| Formula | Space group | System | Functional | Remark | Result |
|---|---|---|---|---|---|
| amorphous HfO2 with 6.7 OH per nm² | - | reaction Hf(NMe2)4 → HfC8H24N4(H)* (in which the surface's O-H bond parts, with what it took from the surface in brackets; Hf(NMe2)4 = tetrakis(dimethylamido)hafnium) at a full inhibitor layer of trichloro(propyl)silane (bound by Si(nPr)Cl3 + H* → SiC3H7Cl2* + HCl; 2.5 per nm²), 1.19 nm² cell | rev-vdW-DF2//r2SCAN+rVV10 | not checked against measurements; one patch of a glass that a learned potential made | ΔETS (vs. separated reactants) -0.23 eV; activation barrier from the adsorbed state 0.53 eV; shift of the transition-state energy by the inhibitor, inhibited less uninhibited surface, each at its best site 1.64 eV; reaction energy to the adsorbed products, relative to the separated reactants -0.50 eV |
| amorphous InGaZnO4 (a-InGaZnO4) | - | O atom (bonded to 3 In; to 4 In without the defect; 2.45 Å from the defect) at an O vacancy holding one H (charge -1; as H on metal; the missing O was bonded to 3 In and 1 Zn; nearest metals In at 2.1 Å, Zn at 2.3 Å, In at 2.5 Å, In at 2.8 Å and Ga at 3.0 Å) | DFT (r2SCAN) | not checked against measurements; a learned potential made the glass; it may ionize in a larger cell; metals trap two of the electrons, and in HSE06 such forms are almost never as stable as charge +1; includes a lasting rearrangement of the glass; without the cell's charged background, about 0.2 eV higher per unit of positive charge; with the core hole its sign may differ | initial-state O 1s core-level binding energy shift relative to the O average in the defect-free film -0.34 eV; O 1s binding energy shift without final-state effects, relative to the same atom in the absence of the defect -0.62 eV |
| substitutional Cu at the Co site 4.3 Å below the Co/Si-terminated CoSi(100) surface | - | - | rev-vdW-DF2 | this method missed its lab check on pure metals; the clean slab may be magnetic | reaction energy for substituting Cu for Co, consuming solid Cu and forming ferromagnetic solid Co 1.25 eV |
| amorphous SiO2 with 4.1 OH per 100 Å² of surface | - | reaction O-H* + Mo(NtBu)2(NMe2)2 → O-Mo(NtBu)2(NMe2)* + HNMe2 (Mo(NtBu)2(NMe2)2 = bis(tert-butylimido)bis(dimethylamido)molybdenum) at a full inhibitor layer of acetic acid (bound by AcOH + OH* → C2H3O2* + H2O; 3.4 per nm²), less one molecule per cell,, in-plane cell area 1.45 nm² | ωB97M-V//r2SCAN+rVV10 | not checked against measurements; one patch of a glass that a learned potential made; the separated products may be too high; the slab has a lower form | reaction energy to the fully separated products, referenced to the separated reactants -0.98 eV |
| Ti2N | P42/mnm, #136 | substitutional Ag impurity at the Ti site (AgTi), element-rich limits at μi = μi(pure element) or where a vacancy formation energy reaches zero, other compounds neglected | DFT (r2SCAN) | not checked against measurements | E_sol(Ag), Ti-rich, μ_Ag = E_bulk(Ag) 4.25 eV; E_sol(Ag), N-rich, μ_Ag = E_bulk(Ag) 2.05 eV |
| the intermediate in the aqueous cleavage of the Al-O bond of Al(OH)2(H2O)-OAl(OH)2(H2O) (a cluster model of Al2O3) by NH3 | - | 3 further explicit waters, etchant at 1 mol/L, a path on which the metal first binds the new group; at this point: with the bond whole and a new group other than water on the metal | ωB97M-V/SMD//B3LYP-D4 | - | Wiberg bond order (WBO) of the aluminum–oxygen bond to the leaving group 0.37; intrinsic atomic orbital partial charge on the central aluminum atom 1.49 e; IAO partial charge of the leaving oxygen atom -0.89 e; WBI(Al–N, new bond) 0.35 |
| adsorbed cyclo[CH(SiCl3)CHCHCHCH] on the Si-terminated NiSi2(111) surface | - | - | optB88-vdW//rev-vdW-DF2 | the same calculation in rev-vdW-DF2 missed its lab check | binding energy to the surface (negative if bound) -1.57 eV; reaction energy of formation from gaseous HCl, SiH4, CH4 and H2 1.74 eV |
| reaction Al(CH3CH(CH2)CH3)2(Cp)* → Al(CH3CH(CH2)CH3)(Cp)* + CH3CH(CH2)CH3* on Al-terminated θ-CuAl2(001) | - | - | harmonic transition-state theory on r2SCAN+rVV10//rev-vdW-DF2 | the same calculation in rev-vdW-DF2 missed its lab check on barriers | log10 of the forward rate constant in s⁻¹ at 200 °C 8.0; log10 of the forward rate constant in s⁻¹ at 300 °C 9.0; log10 of the forward rate constant in s⁻¹ at 400 °C 9.6; reactive sticking coefficient at 300 °C (log10) -0.1 |
| bare (110) face of molybdenum | - | reaction MoO2Cl2 → MoO2Cl2* (between the inhibitors) at a full inhibitor layer of trimethoxy(propyl)silane (bound by Si(nPr)(OMe)3 → SiC5H13O2* + CH2O* + ½ H2; 2.0 per nm²), in-plane cell area 1.54 nm² | r2SCAN+rVV10 | not checked against measurements | reaction energy to the adsorbed products, relative to the separated reactants -4.07 eV |
| wurtzite BeO | P63mc, #186 | oxygen divacancy (VO–VO), charge +2, atom: O with 5 Be at 1.65 to 2.06 Å, 2.6 Å from the defect | HSE06 ΔSCF on r2SCAN geometries | such values missed their lab check | O 1s core-level shift relative to the perfect crystal 1.19 eV |
| elementary step Ru(CH2CHCHCH2)(CO)3* + O* → Ru(CO)3* + CH2CHCHCH2O* on Ru(0001) | - | - | r2SCAN+rVV10//rev-vdW-DF2 | this method puts whole depositions too far uphill | energy change of the surface reaction, each species adsorbed on its own 1.01 eV |
| bare Si0.5Ge0.5(100) slab whose surface dimers are buckled with p(2×2) periodicity | - | PH3 adsorbed, in-plane cell area 1.22 nm² | r2SCAN+rVV10 | one random arrangement of the alloy | adsorption-induced change in cell dipole moment, positive with the positive end outward 0.47 e Å; ZPE correction to the adsorption energy 0.09 eV; harmonic-limit adsorption entropy at 250 °C, 1 bar -140 J/(mol K) |
| an adlayer of CHC on Si-terminated C54-TiSi2(111) | - | 1.36 nm² cell | r2SCAN+rVV10//rev-vdW-DF2 | not checked against measurements; the surface itself rearranges | average formation energy per adsorbed species at 4.4 per square nanometre, relative to CH4 and H2 in the gas phase 3.29 eV; average formation energy per adsorbed species at 5.9 per square nanometre, relative to CH4 and H2 in the gas phase 3.24 eV; average formation energy per adsorbed species at 7.3 per square nanometre, relative to CH4 and H2 in the gas phase 3.34 eV; average formation energy per adsorbed species at 8.8 per square nanometre, relative to CH4 and H2 in the gas phase 3.47 eV; average formation energy per adsorbed species at 11.7 per square nanometre, relative to CH4 and H2 in the gas phase 3.69 eV |
| amorphous hydrogenated silicon carbonitride (a-SiCN:H) containing 39 at.% hydrogen (Si36N22C28H54 model) | - | reaction Si-H + HBr → Si-Br + H2 of one molecule with one Si-H bond, one site selected for low final-state energy, d(Si–H) = 1.49 Å, attacked Si with 1 H and 3 N neighbors, leaving H with 1 Si | transition-state theory on r2SCAN+rVV10 | not checked against measurements; the glass is a bond-switching model; other bonds change too; no tunnelling or back reaction | log10 of the pre-exponential factor in s⁻¹ at 900 °C, including the zero-point contribution 13.5 |
| gas-phase reaction Sn(NiPr2)4 → SnH(NiPr2)3 + iPrN=CMe2 | - | - | ωB97M-V//PBE0-D3(BJ) | not checked against measurements | reaction enthalpy change, ΔH_rxn (298 K) 29.1 kJ/mol; ΔrG (298 K, 1 bar) -43 kJ/mol; ΔrG (500 K, 1 bar) -90 kJ/mol; ΔrG (700 K, 1 bar) -135 kJ/mol |
| gas-phase reaction IrCl2 → IrCl + Cl | - | - | a collision-limit estimate on PBE0-D3(BJ) | not checked against measurements; spin-orbit coupling is treated only roughly | log₁₀ of the upper-bound high-pressure-limit rate coefficient in s⁻¹ at 200 °C -27.6; log₁₀ of the upper-bound high-pressure-limit rate coefficient in s⁻¹ at 300 °C -19.8; log₁₀ of the upper-bound high-pressure-limit rate coefficient in s⁻¹ at 400 °C -14.4 |
| bare (110) face of tungsten | - | reaction Mo(CO)6 → Mo(CO)5* + CO* at a full inhibitor layer of butyl(dimethylamino)dimethylsilane (bound by SiMe2(nBu)(NMe2) → SiC8H20N* + ½ H2; 2.0 per nm²), less one molecule per cell,, in-plane cell area 1.48 nm², pressure of the gas 10 Pa | transition-state theory on rev-vdW-DF2//r2SCAN+rVV10 | not checked against measurements; from a constrained structure, not a true saddle; with estimated vibrations | log10 of the reverse rate constant in s⁻¹ at 250 °C 11.6; log10 γ (γ = reaction probability per collision) at 250 °C 0.0 |
| AlMe3 adsorbed on bare rutile TiO2(110) | - | undissociated, 0.87 molecules/nm² | r2SCAN+rVV10 | partly dissociated, with a bond stretched by over 18%; at best metastable, as a reacted form is lower in r2SCAN+rVV10 | adsorbate charge state from Bader charge analysis (net charge, electron gain negative) 0.35 e; ΔE_vac on adsorption -0.16 eV |
| 4H-SiC | - | N at an interstitial site paired with a substitutional P impurity at the C site (N_i–P_C), polytype 4H, defect charge 0, local symmetry C1 | HSE06 at r2SCAN's lattice | - | N–C bond length at the defect 1.421 angstrom |
| β-Si3N4 | - | substitutional Sb impurity at the Si site (SbSi), spin magnetic moments of 1 and 0 μB in charge states 0 and -1, respectively, metastable in charge state -1 | HSE06 + one-dimensional multiphonon theory | one charge is never the lowest (negative U); depends on where the coupling is taken; such values missed their lab check badly, and real capture can be far faster | direct multiphonon-emission cross section for conduction-band electron capture at room temperature, q = 0 5.1e-16 cm²; direct multiphonon-emission cross section for conduction-band electron capture at 150 K, q = 0 3e-16 cm²; direct multiphonon-emission cross section for conduction-band electron capture at 450 K, q = 0 9.5e-16 cm²; electron capture coefficient Cn at room temperature by direct multiphonon capture, initial charge state 0 7e-09 cm³/s; activation energy of the electron capture cross-section near 300 K, charge state 0 0.03 eV |
| 3C-SiC:Sn (F-43m, [Sn] = 1.8×10²¹ cm⁻³, 3.7% of Si sites) | - | without spin-orbit coupling, periodic arrangement of neutral dopant atoms, undoped bulk r2SCAN cell dimensions | DFT (r2SCAN) | not checked against measurements | rms electron–impurity matrix element times supercell volume at momentum transfer 0.96 Å⁻¹, 0.89 eV from the band edge 3 eV Å³ |
| CsCl-type RuAl(110) / about 10 Å of melt-quenched TaN / CsCl-type RuAl(110) junction | - | 3 small samples computed, value for the lowest in energy, bottom layer written first and top layer last, close-packed atomic rows parallel | PBEsol + Landauer transport | the same calculation in r2SCAN missed its lab check on sharp joins of pure metals; a learned potential made the glass | specific resistance 5.34 fΩ m²; mean electron reflection probability 87.9 %; specific Landauer conductance (per unit area) 0.1647 ×10¹⁵ S/m² |
| bare (111) face of copper | - | inhibitor layer of butylamine (bound by BuNH2 → C4H10N* + ½ H2), in-plane cell area 1.48 nm² | r2SCAN+rVV10 | this method missed its lab check on layers' densities and losses | stepwise reaction energy per added molecule for a coverage increase from 4 to 4.7 molecules/nm² -0.16 eV; stepwise reaction energy per added molecule for a coverage increase from 4.7 to 5.4 molecules/nm² -0.09 eV |
| gas-phase dissociative electron attachment e⁻ + Mo(EtCp)(CO) → Mo(CO)⁻ + EtCp | - | - | ωB97M-V//ωB97X-D3(BJ) | not checked against measurements; a ground state's spin is unsure; spin-contaminated | thermodynamic energy threshold E_thr at 0 K 3.27 eV |
| gaseous RuHCp | - | - | ωB97X-D3(BJ) | - | dipole moment μ 2.26 D |
| unimolecular decomposition of C2H5F(g) to CH3CHF(g) and H(g) | - | parent molecule: fluoroethane | ωB97M-V//ωB97X-D3(BJ) | not checked against measurements | BDE(0 K) 4.18 eV |
| gas-phase dissociation Sr(C5Me5) → Sr + C5Me5 | - | - | r2SCAN-D4//ωB97X-D3(BJ) | not checked against measurements | BDE(0 K) 2.76 eV |
| Si–N bond cleavage by HF2⁻ at Si(NH2)2-NH in the Si(NH2)2NH(SiH2NH)2 ring (silicon nitride cluster model) in aqueous solution | - | associative pathway, 3 additional explicit waters, etchant concentration 1 mol/L | PBE0-D3(BJ)/SMD//B3LYP-D4 | this method missed its lab check | Gibbs energy change ΔG for forming the prereaction complex from the separated reactants at 25 °C 15.6 kJ/mol; Gibbs free energy of the first transition state (Si-F bond formation) relative to the separated reactants at 25 °C 36.5 kJ/mol; Gibbs free energy of the first intermediate (adduct) relative to the separated reactants at 25 °C 6.0 kJ/mol; ΔG of the second intermediate vs. separated reactants (adduct, 25 °C) 44.9 kJ/mol; G(INT3, adduct) − G(separated reactants) at 25 °C 16.4 kJ/mol; relative Gibbs energy of TS4 (Si-N bond breaking, 25 °C, separated reactants set to zero) 23.4 kJ/mol |
| cubic Y2O3 | Ia-3 | N on O's site, in its lowest form at each charge | DD-r2SCAN | the supercell may bias an open shell's anisotropy; not checked against measurements | lowest principal value of the elastic dipole tensor for q = +2, EF = E_VBM (positive = expansive) -0.5 eV; intermediate principal value of the force dipole tensor (elastic dipole, positive for dilation of the crystal) in the +2 charge state, EF at the valence band top 4.5 eV; largest eigenvalue of the defect force-dipole tensor at charge +2, with the Fermi level at the valence band edge (positive when the defect expands the lattice) 10.8 eV |
| otherwise chlorine-terminated Si(001)-2×1 surface | - | reaction SiHCl3(g) → SiCl3* + H* (dissociative adsorption) at the two atoms of one dimer (bare Si and bare Si), A_cell = 2.36 nm² | transition-state theory on r2SCAN+rVV10 | this method missed its lab check on barriers | log10(k/s⁻¹) from the adsorbed state at 800 °C 9.0; log10(k/s⁻¹) from the adsorbed state at 1000 °C 9.5 |
| the reaction SiHCH3* → SiCH3* + H* on Co/Si-terminated CoSi2(110) | - | - | RPBE//rev-vdW-DF2 | not checked against measurements | energy change of the surface reaction, each species adsorbed on its own -0.35 eV |
| Ne + Bi system (two neutral atoms in free space) | - | lowest potential curve found, separated-atom asymptote set to zero | scalar-relativistic MP2 | not checked against measurements; lacks spin-orbit coupling, which matters here | interatomic potential at 0.9 Å 174.3 eV; interatomic potential at 1 Å 112.2 eV; interatomic potential at 1.1 Å 71.78 eV; interatomic potential at 1.2 Å 46.25 eV; interatomic potential at 1.3 Å 30.18 eV; interatomic potential at 1.4 Å 20.04 eV |